Simulation summary

ruthenium at the coincidence-lattice interface between the (111) face of Cu and the (110) face of W, substituting for Cu 3.1 Å from the interface plane, one solute atom per 1.11 nm², matched at 10:8 surface cells, rotated by 5.3°, W strained by -0.3% and -2.3% by r2SCAN (remark: not checked against measurements; an idealized interface, with no sites tried inside the W) => segregation energy relative to a substitutional site in bulk Cu (negative = favorable segregation) 0.01 eV